Simulation summary

tetragonal Al4BSb5 (I-4m2) / GGA-PBEsol / enthalpy of formation 0.1 eV per atom
tetragonal V3Ag2 (I4/mmm) / WC / near-Fermi-level density of states (DOS, window half-width ≈ 0.2 eV) 0.803 states/eV per atom
Ba2PbBr3I3 (P-62c) / r²SCAN / mh* (harmonic average over directions) 2.598 mₑ / energy relative to the P-62m ordering -2.374 meV per atom
monoclinic C6H8N2 (P2_1/c), at p = 1.5 GPa / G0W0+BSE / ground-state direct-exciton binding energy 2.267 eV / refractive index at 589 nm including excitonic effects 1.783
rhombohedral Ga4SnSe8 (R3m) / GGA-PBEsol / calculated electronic band gap 0.0 eV
tetragonal niobium tetrafluoride (I4/mmm) / r²SCAN / near-Fermi-level density of states (DOS, window half-width ≈ 0.2 eV) 0.409 states/eV per atom
cubic Nb4Mn4Ni4Tl3Ga (P-43m), fixed Nb4Mn4Ni4Al3Ga cell / GGA-PBEsol / mean NN distance 2.514 Å / average nearest-neighbor distance at the 8-coordinate Tl site 2.597 Å
tetragonal Bi4Sn3O12 (I4/mmm) / r2SCAN+D3(BJ) (remark: doubtful: two programs disagree under rev-vdW-DF2) / electron effective mass 0.39 mₑ
tetragonal SrAg2F8 (I422) / LDA / mh* (harmonic average over directions) 3.005 mₑ
Sb2S3, sheet, +0.8% uniaxial strain along a shortest lattice vector / TPSS / electron affinity 4.1 eV
monoclinic lanthanum zirconate (C2/m), -1.5% biaxial strain parallel to (001) / SevenNet-l3i5 (machine-learned potential) / strain energy per atom 3.795 meV per atom / average in-plane stress (tensile positive) -2.178 GPa
orthorhombic HfNb2Mo (Immm) / r²SCAN / near-Fermi-level density of states (DOS, window half-width ≈ 0.2 eV) 1.050 states/eV per atom / mean Fermi speed 4.273 10⁵ m/s
orthorhombic ordered W0.5Mo0.5Te2 (Amm2) / HSE / calculated electronic band gap 1.4 eV
C3H3N3S3 (P-1), at 2 GPa / mBJ / calculated electronic band gap 2.7 eV
Rb2MgIBr3 (Immm), at 1.5 GPa / HLE17 / calculated electronic band gap 4.3 eV
orthorhombic Ni5Al6 (Immm), +2% biaxial strain parallel to (001) / MVS / near-Fermi-level density of states (DOS, window half-width ≈ 0.4 eV) 0.395 states/eV per atom